DFT results

crystal & symmetry & case & theory & remark & substitution energy [eV] \\
\hline
Y2CH2 & P-3m1 & N substituting for C, 1 in 6 & GGA-PBEsol & - & -3.33 \\
vacancy-ordered double perovskite Cs$_2$PtBr$_6$ & - & vanadium substituting for platinum, 1 in 4 & GGA-PBEsol & - & -1.98 \\
cubic Fe$_7$Co & Im-3m & nickel substituting for cobalt (Ni$_{Co}$), 1 in 4 & GGA-PBE & - & 0.18 \\
tetragonal BTaO$_4$ & I4$_1$/amd & silicon substituting for boron (Si$_{B}$), 1 in 6 & GGA-PBEsol & doubtful & 1.83 \\
rhombohedral Ag$_3$AsS$_3$ & R3c & silicon substituting for arsenic (Si$_{As}$), 1 in 4 & PET-OMat-S (machine-learned potential) & - & 0.00 \\
orthorhombic Ag$_3$In & Cmmm & platinum substituting for silver (Pt$_{Ag}$) (site 2 of 2), under +0.5% of biaxial strain in the (110) plane, 1 in 24 & PET-OMat-S (machine-learned potential) & - & -0.48 \\
MgZn3O4 & I-42m & In substituting for Zn (site 2 of 2), 1 in 12 & GGA-PBE & - & 0.89 \\
cubic LuNiZnIn & F-43m & copper substituting for zinc (Cu$_{Zn}$), 1 in 8 & GGA-PBEsol & - & -0.02 \\